Calculated properties

CdI2-type HfTe2, under 1.5 GPa pressure by r2SCAN+D3(BJ) => density of states within about 0.2 eV of the Fermi energy 0.200 states/eV per atom, average Fermi velocity 4.084 10⁵ m/s
Ge1 Mo2 in I4/mmm, #139 by HSE06 => density of states within about 0.2 eV of the Fermi energy 0.469 states/eV per atom, average Fermi velocity 5.728 10⁵ m/s
Ti2V2Ru in R-3m by SCAN+rVV10 => density of states within about 0.2 eV of the Fermi energy 1.136 states/eV per atom
SrAu2MgSn in I-4m2 by LDA => density of states within about 0.2 eV of the Fermi energy 0.560 states/eV per atom
Ir1 Pt1 V1 W1 in Pmmm, #47, using the VWIrNi cell parameters by vdW-DF-cx => density of states within about 0.2 eV of the Fermi energy 0.486 states/eV per atom, average Fermi velocity 6.235 10⁵ m/s
Fe3MgSn2 in P6/mmm by HSE06 => density of states within about 0.2 eV of the Fermi energy 0.438 states/eV per atom, electron spin polarization in an energy window around EF -41.28 %, largest single-site spin moment (m_max) 2.915 Bohr magnetons
Mo1 Pt3 in I4/mmm, #139 by PBEsol => density of states within about 0.2 eV of the Fermi energy 0.769 states/eV per atom, average Fermi velocity 4.315 10⁵ m/s
Nb2GeC MAX phase in P63/mmc, #194 by HSE06 => density of states within about 0.2 eV of the Fermi energy 0.284 states/eV per atom
C1 Si5 in P3m1, #156, under 2 GPa pressure by HSEsol => density of states within about 0.2 eV of the Fermi energy 0.037 states/eV per atom
MoSn2 in I4/mcm by HSE06 => density of states within about 0.2 eV of the Fermi energy 0.264 states/eV per atom, G_VRH 95.42 GPa, Hill Young's modulus EH 231.6 GPa, elastic stiffness c11 264.1 GPa, elastic stiffness c12 58.28 GPa, elastic stiffness c13 70.24 GPa
WPtNi in I4mm by r²SCAN => density of states within about 0.2 eV of the Fermi energy 0.853 states/eV per atom, average Fermi velocity 3.819 10⁵ m/s, polarization-averaged intraband plasma energy 5.782 eV, ab-plane unscreened plasma frequency 6.297 eV, c-axis Drude plasma frequency 4.582 eV, product of resistivity and electron mean free path, averaged over directions 7.286 10⁻¹⁶ Ω m²
NbNi6Cd in P4/mmm by PBEsol+SOC => density of states within about 0.2 eV of the Fermi energy 0.870 states/eV per atom
Sb2 V1 in I4/mcm, #140, biaxially strained by -3% in the (110) plane, cell otherwise fixed by HISS => density of states within about 0.2 eV of the Fermi energy 0.350 states/eV per atom, strain energy per atom 36.22 meV per atom, mean in-plane stress σ∥ (positive = tensile) -10.85 GPa
GaAl3N2As2 in P3m1, on the lattice of GaAl3N2P2 by optB88-vdW => density of states within about 0.2 eV of the Fermi energy 0.078 states/eV per atom
Hf2Pt2ZnHg in C2/m, +1.6% biaxial strain in the (001) plane by HSE06 => density of states within about 0.2 eV of the Fermi energy 0.239 states/eV per atom, strain energy per atom 7.219 meV per atom, mean in-plane stress σ∥ (positive = tensile) 3.837 GPa
Cr4 Hf1 Ti1 in F-43m, #216 by r²SCAN => density of states within about 0.2 eV of the Fermi energy 0.506 states/eV per atom